Task: estimate the DFT (PBEsol) result for a (001) thin film of CoFe2O3 (roughly 13 Å in thickness, outermost Fe sites occupied by Mn).
Answer: magnetic moment 1.92 μB/atom

Task: estimate the DFT (PBE) result for the (0001) surface of hexagonal diamond Si (P63/mmc, No. 194) (6.3 Å film with H-terminated surfaces).
Answer: ionization potential 4.79 eV

Q: What does vdW-DF2 give for W2MoS3Se3 (Cm)?
A: The formation energy is -0.69 eV/atom.

Task: estimate the SCAN result for NbSe2 (P63/mmc) (remark: doubtful: it includes the strain energy of another functional's geometry).
Answer: formation energy -0.91 eV/atom

Q: What does PBE+rVV10L give for the (110) surface of CrW2NbP2 (P4mm, No. 99) (4.5 Å thick film) (remark: doubtful)?
A: The work function is 4.68 eV.

Q: What does DFT (PBEsol) give for an atomically thin sheet of CdTeMoO6 (P-421m, No. 113) (2-layer)?
A: The electron affinity is 5.07 eV.

Q: What does DFT (PBEsol) give for the (11-20) surface of In3AsSb2 (P-3m1, No. 164) (4.1 Å thick film)?
A: The surface energy is 0.39 J/m2.

Task: estimate the PET-OMat-S+D3(BJ) (machine-learned potential) result for a neutral vacancy on the titanium sublattice in ordered Hf0.25Zr0.5Ti0.25O2 (I-4, No. 82) (relative to the pure elements, supercell of 48 atoms).
Answer: formation energy 15.00 eV